{"compound": "cubic O12 Sr4 Ti3 Y1", "space_group": "Im-3m", "method": "r²SCAN", "formation energy per atom [eV/atom]": -3.29}